Calculated properties

MgCdC2N4 (#166), 1:1 superlattice
functional: vdW-DF
theoretical band gap: 2.9 eV

Ti2PdAl3 (#166)
functional: HSE12s
theoretical band gap: 0.0 eV

Rb4SeTe (#166)
functional: HSE06
theoretical band gap: 2.6 eV

Sc2HfInC (#123), +0.5% strain applied along the [110] axis
functional: HISS+SOC
theoretical band gap: 0.0 eV

InGaAl2Sb4 (P-4m2)
functional: SCAN
theoretical band gap: 0.5 eV

HgAlSBr (#156)
functional: r2SCAN
theoretical band gap: 2.0 eV

Ta3Ti2 (#139)
functional: LDA
theoretical band gap: 0.0 eV

LiAgPb2Br6 (#146), with the lattice vectors of LiAgPb2Cl6
functional: TASK
theoretical band gap: 3.9 eV

ScAuSn (P63mc)
functional: HSE06
theoretical band gap: 0.0 eV

MgBeSe2 (Cm)
functional: DD-r2SCANH
theoretical band gap: 4.3 eV

MgHgZnSe3 (#25)
functional: HSE06
theoretical band gap: 1.5 eV

BaSb2Al2O7 (#155), +1.2% strain applied along the [11-20] axis
functional: TPSSh
theoretical band gap: 4.2 eV

SrCuO6I (P312), -0.75% uniaxial strain along [1-100]
functional: HSE06
remark: doubtful: two programs disagree under PBEsol
theoretical band gap: 2.7 eV

CdSrBiAsO6 (#146)
functional: r2SCAN
theoretical band gap: 2.6 eV

BaCaMg (#107), with the lattice vectors of BaCaZn
functional: PBEsol
theoretical band gap: 0.0 eV

BaCa4Bi2O2 (#25)
functional: HISS+SOC
theoretical band gap: 0.6 eV

In3GaSbAs3 (#38), (100)-plane biaxial strain: +3.6%, cell clamped out of plane
functional: HSE06
theoretical band gap: 0.0 eV

SrCd2H6 (#162)
functional: r2SCAN50
theoretical band gap: 5.1 eV

LiCdTeI (#160)
functional: PBEsol
theoretical band gap: 1.4 eV

LiLa2AuO2Te2 (P-4m2)
functional: HISS
theoretical band gap: 2.3 eV

WAg2Cu (#139)
functional: HSE06
theoretical band gap: 0.0 eV

ZrPd2In (#194)
functional: HSE06
theoretical band gap: 0.0 eV
experiment: ZrPd2In (Heusler, Fm-3m): band gap 0 eV (a metal, no gap)

CaRu2GeAs (#107), +1% (100) biaxial strain
functional: optB88-vdW
theoretical band gap: 0.0 eV

AuAlSe2 (#166), with the lattice vectors of AuAlS2
functional: HSE03+SOC
theoretical band gap: 1.3 eV